Calculated properties

gas-phase dissociative electron attachment e⁻ + SnF(hmds) → Sn(hmds) + F⁻, hmds: bis(trimethylsilyl)amido
functional: B2GP-PLYP-D3(BJ)//ωB97X-D3(BJ)
remark: not checked against measurements
thermochemical threshold energy at 0 K: 1.88 eV